crystal	symmetry	case	functional	remark	volume [Å3/atom]
Hf2V2SiGe	Cmcm, #63	-	MACE-MPA-0 (machine-learned potential)	-	16.3
Sc3Ni4Zn2	C2/m, #12	-	DFT-HSE06	-	14.9
carbonyl sulfide (COS)	R3m, #160	under 6 GPa	r²SCAN+D3(BJ)	-	15.2
SrMgAg2In2	P-3m1, #164	ε_biax = -0.5% in the (0001) plane	DFT-PBEsol	-	23.9
Sn2Cd3Se2Te3	R-3m, #166	-	PET-OMat-S (machine-learned potential)	-	28.2
In5Zn	Pmma, #51	-	DFT-r2SCAN	-	24.7
Rb4AuI2Cl	Cmmm	-	DFT-PBEsol	-	43.9
ScNaSnS4	Imma	-	DFT-HSE06	-	23.4
Kr	Im-3m	-	rVV10	doubtful: two programs disagree under rVV10	42.7
MgIn2Ga	I-4m2	-	DFT-PBEsol	-	22.0
copper germanium sulfide (Cu2GeS3)	Cm, #8	atomic ordering with Imm2 symmetry	DFT-r2SCAN	-	18.3
K2PdS2	Cmc2_1, #36	-	DFT-PBEsol	-	24.3